- P63/mmc Ti(0001) on Fm-3m HfO2(110): r2SCAN+rVV10 (remark: this method failed a lab check: work of separation) work per unit area to separate the interface into two free surfaces 2.67 J/m²
- CsN₃(100) with a Nb₃S₄(112̄0) overlayer: r2SCAN+rVV10 (remark: this method failed a lab check: work of separation) work per unit area to separate the interface into two free surfaces 0.42 J/m²
- Cs₂ZrCl₆(110) with an YPt₂(110) overlayer: r2SCAN+rVV10 (remark: this method failed a lab check: work of separation) work per unit area to separate the interface into two free surfaces 0.52 J/m²
- Cu₂ZnGeS₄(110) with a PtSe₂(0001) overlayer: r2SCAN+rVV10 (remark: this method failed a lab check: work of separation) work per unit area to separate the interface into two free surfaces 0.33 J/m²
- P-3m1 Ge2Sb2Te5(0001) on P-3m1 PtS2(0001): r2SCAN+rVV10 work per unit area to separate the interface into two free surfaces 0.29 J/m², shortest distance across the interface 3.45 angstrom, interface dipole (ID) -0.69 eV
- Ca₂Si(100) with a cubic TaN(100) overlayer: r2SCAN+rVV10 (remark: this method failed a lab check: work of separation) work per unit area to separate the interface into two free surfaces 1.03 J/m²
- Cr₂AlC(0001) with a Ti₅Si₃(0001) overlayer: r2SCAN+rVV10 work per unit area to separate the interface into two free surfaces 5.06 J/m², shortest distance across the interface 2.42 angstrom, contact potential difference Φ(Ti₅Si₃) − Φ(Cr₂AlC) -0.31 eV
- rock salt-type KCl(001) covered by Al(111): r2SCAN+rVV10 (remark: this method failed a lab check: a work of adhesion's change between two substrates) reversible work per unit area to separate the interface into two free surfaces 0.24 J/m², work of adhesion (capped at twice the metal surface energy) 0.24 J/m², Young's contact angle 140 degrees
- CaTi₂O₄(001) with a Cs(110) overlayer: r2SCAN+rVV10 work per unit area to separate the interface into two free surfaces 0.58 J/m², shortest distance across the interface 2.77 angstrom, contact potential difference Φ(Cs) − Φ(CaTi₂O₄) -0.72 eV
- wurtzite-type ZnO(112̄0) covered by Bi(0001): r2SCAN+rVV10 (remark: this method failed a lab check: a work of adhesion's change between two substrates) reversible work per unit area to separate the interface into two free surfaces 0.57 J/m², work of adhesion (capped at twice the metal surface energy) 0.57 J/m²
- I-42m Cu2WS4(001) on Fd-3m Ge(100): r2SCAN+rVV10 work per unit area to separate the interface into two free surfaces 0.46 J/m², shortest distance across the interface 2.40 angstrom, interface dipole (ID) 0.49 eV
- S-terminated 211 MAX-type Ti₂SC(0001) covered by TiN(001): r2SCAN+rVV10 reversible work per unit area to separate the interface into two free surfaces 1.73 J/m², work of adhesion (capped at twice the metal surface energy) 1.73 J/m², Young's contact angle 92 degrees, interfacial separation 2.51 angstrom
- P63/mmc MoSe2(0001) on Pca21 Bi2MoO6(100): r2SCAN+rVV10 work per unit area to separate the interface into two free surfaces 0.35 J/m², shortest distance across the interface 2.98 angstrom, interface dipole (ID) -0.37 eV
- Pm-3m AuZn(110) on Fm-3m ScB12(110): r2SCAN+rVV10 work per unit area to separate the interface into two free surfaces 2.62 J/m², shortest distance across the interface 2.20 angstrom, contact potential difference Φ(AuZn) − Φ(ScB₁₂) 1.03 eV
- Fm-3m ZrO2(111) on Imma MgB7(001): r2SCAN+rVV10 work per unit area to separate the interface into two free surfaces 1.64 J/m², shortest distance across the interface 1.44 angstrom, interface dipole (ID) 0.22 eV
- YScO₃(001) with a ScAl₃(110) overlayer: r2SCAN+rVV10 (remark: this method failed a lab check: work of separation) work per unit area to separate the interface into two free surfaces 2.13 J/m²
- RbSmO₂(0001) with a SiSe₂(010) overlayer: r2SCAN+rVV10 work per unit area to separate the interface into two free surfaces 0.18 J/m², shortest distance across the interface 3.67 angstrom, interface dipole (ID) 1.99 eV
- BaMg₂As₂(101̄1) with an InN(101̄0) overlayer: r2SCAN+rVV10 work per unit area to separate the interface into two free surfaces 1.23 J/m², shortest distance across the interface 2.00 angstrom, interface dipole (ID) 1.33 eV
- CoAl(110) on Mo-ended Mo3Si(001) (A15 structure): r2SCAN+rVV10 reversible work per unit area to separate the interface into two free surfaces 3.64 J/m², work of adhesion (capped at twice the metal surface energy) 3.64 J/m², Young's contact angle 69 degrees, interfacial separation 1.56 angstrom
- Cu₆Sn₅(100) with a Mo₃Si(110) overlayer: r2SCAN+rVV10 work per unit area to separate the interface into two free surfaces 3.76 J/m², shortest distance across the interface 2.55 angstrom, contact potential difference Φ(Mo₃Si) − Φ(Cu₆Sn₅) -0.52 eV
- NiMnSb(100) with a Ti₃Al(0001) overlayer: r2SCAN+rVV10 work per unit area to separate the interface into two free surfaces 3.86 J/m², shortest distance across the interface 2.21 angstrom, contact potential difference Φ(Ti₃Al) − Φ(NiMnSb) 0.47 eV
- ilmenite-type MgTiO₃(0001) covered by Nb(110): r2SCAN+rVV10 (remark: this method failed a lab check: a work of adhesion's change between two substrates) reversible work per unit area to separate the interface into two free surfaces 1.78 J/m², work of adhesion (capped at twice the metal surface energy) 1.78 J/m², Young's contact angle 106 degrees
- In(101) on ZrO2(−111) (baddeleyite structure): r2SCAN+rVV10 (remark: this method failed a lab check: a work of adhesion's change between two substrates) reversible work per unit area to separate the interface into two free surfaces 0.57 J/m², work of adhesion (capped at twice the metal surface energy) 0.57 J/m², Young's contact angle 84 degrees
- Pb(001) on Ta-ended Ta2N(10−11) (ε-Fe2N structure): r2SCAN+rVV10 reversible work per unit area to separate the interface into two free surfaces 2.60 J/m², work of adhesion (capped at twice the metal surface energy) 0.93 J/m², Young's contact angle 0 degrees, interfacial separation 1.54 angstrom